Computed values

Formula, System, Functional, Remark, Kinetic energy of the transmitted Ar [eV], Share of its energy that the transmitted Ar keeps [%], Exit angle of the transmitted Ar (from the normal) [degrees], Scattering angle of the transmitted Ar (from its incident direction) [degrees]
self-standing graphene sheet, "one impact of a neutral 50 eV Ar atom, normal incidence, impact parameters 0.76 Å and 0.86 Å to two topmost C atoms, T = 0 K", r2SCAN molecular dynamics, "not checked against measurements; one trajectory, not a mean", 8.47, 16.9, 13, 13